Rh migration by the vacancy mechanism in TaN in P-6m2 (on N's site, paired with a vacancy of N) was studied in RPBE on r2SCAN geometries (remark: the same calculation in r2SCAN missed its lab check), where its activation energy of diffusion at a fixed vacancy concentration equals 2.66 eV.

a freestanding (100)-oriented antipolar Pbca Hf0.5Zr0.5O2 thin film with a thickness of 6 cation layers (hkl relative to a 10.0 Å × 5.2 Å × 5.1 Å cell, alternating Hf and Zr cation planes, each surface covered with 1 HCl per 27 Å² cell) was studied in r2SCAN+rVV10 (remark: not checked against measurements; sensitive to the arrangement of H), where its magnitude of the difference between its faces' vacuum levels equals 0.00 eV.

[Pt(H2O)4]²⁺ + I⁻ = [PtI(H2O)3]⁺ + H2O in aqueous solution was studied in ωB97M-V/SMD//B3LYP-D4 with no outer waters (remark: this method missed its lab check; the method's mean absolute error on like measurements is 9.3 log units), where its log10 of the binding constant at 25 °C equals 14.8 and its standard Gibbs energy of reaction at 25 °C equals -84.3 kJ/mol.

Within r2SCAN on HSE06 geometries, the (Ca_Al + Y_Al) complex in sapphire (aluminium oxide) (charge 0, spin 1/2, about C1 symmetry, nucleus: Al with 6 O at 1.84 to 1.98 Å, 1.98 Å from the atom with the most spin) (remark: the isotropic part lacks core polarization) is found to have an isotropic ²⁷Al hyperfine coupling a of -12.2 MHz and an axial ²⁷Al hyperfine coupling b (A∥ = a + 2b) of 1.41 MHz.